{"compound": "pristine Ir(111)", "system": "surface Ir atom (bonded to 9 Ir, and to Ir of the adsorbate; level with the adsorbate-free surface's top heavy atom; one of 2 alike) beside intact adsorbed (1,5-cyclooctadiene)(ethylcyclopentadienyl)iridium, coverage = 0.63/nm2", "method": "r2SCAN ΔSCF on r2SCAN+rVV10 geometries", "remark": "its lab check passed, but had no case like this; partly dissociated, with a bond stretched by over 18%", "Ir 4f7/2 core-level binding energy relative to EF (calibrated against one experimental peak) [eV]": 60.43, "XPS chemical shift of Ir 4f7/2 from the substrate component [eV]": -0.38, "Ir 4f7/2 core-level shift excluding final-state screening, relative to the same line of the substrate [eV]": -0.43, "final-state (screening) contribution to the Ir 4f7/2 binding energy shift from the substrate line [eV]": 0.05}